DFT results

crystal & symmetry & case & method & result & observed \\
\hline
NiAs-type BeTe & P63/mmc & - & DFT (r2SCAN) & crystal density 5.84 g/cc; signed distance to the hull of all other phases (positive above) 561 meV per atom; total density of states (TDOS) at EF 0.11 per eV per atom & BeTe (zincblende, F-43m): density = 5.09 g/cm³ (calculated density) \\
BiSbCl6 & Pmn21 & - & DFT (r2SCAN) & formation enthalpy -1.1 eV atom⁻¹ & - \\
thortveitite-type Y2Si2O7 & - & - & DD-r2SCANH with spin-orbit coupling & calculated VBM–CBM gap 8.3 eV & - \\
Mg2AsI3Br4 & P-3 & - & an independent-particle absorption spectrum (r2SCAN, shifted to HSE06's gap) & calculated optical absorption edge minus bandgap 0.07 eV; double refraction for 589 nm light 0.170; n(589 nm) 2.04 & - \\
Mg2CdO3 & P-3m1 & - & AMSET without the carriers' screening of phonons (r2SCAN's bands fitted to HSE06's, with spin-orbit coupling) & AMSET-calculated electron mobility μe at 900 K 12 cm²/(V s); peak n-type thermoelectric power factor S²σ at 900 K from AMSET 2.1 μW/(cm K²); AMSET-predicted Seebeck coefficient α at 900 K for 10¹⁹ cm⁻³ electron doping -274 uV/K; peak n-type ZT at 900 K with an assumed lattice thermal conductivity 0.16; AMSET electron mobility along the second-best axis at 900 K 12 cm²/(V s); polar optical phonon scattering rate of electrons in the pure crystal at 900 K 375.8 per ps & - \\
Hf3Ge(211) slab & P42/n & - & DFT (r2SCAN) & work function 4.2 eV & - \\
BeGeAs2 & I-42d & temperature: 300 & DFT (r2SCAN) & κL along c at 300 K (r2SCAN-BTE) 43.86 W m⁻¹ K⁻¹; κL(isotopically pure)/κL(natural) − 1 (r2SCAN, 300 K) 5.9 % & - \\
ICl3 & Pnma & - & HSE06+D3 & HSE06 maximum zone-center phonon frequency without the non-analytical term correction 380 1/cm & - \\
ScInSe2 & R-3m & temperature: 300, bands: hse06, carriers: electrons, doping: 19 & strained cells' levels (r2SCAN, without spin-orbit coupling) & conduction-band deformation potential 1.6 eV & - \\
Sc3C4(110) slab & P4/mcc & - & DFT (r2SCAN) & surface energy per unit area 1.5 J m-2 & - \\
ZnSi8S & R3m & - & DFT (r2SCAN) & incompressibility 89 GPa & - \\
SrVO3 & C2221 & double counting: following, bands: r2scan, kelvin: 600, wavelength: 5000 & r2SCAN+DMFT at 600 K with no U on the anions, paramagnetic & lowest plasmon energy ħω_p from DMFT (highest-conductivity or averaged polarization) 1.47 eV & - \\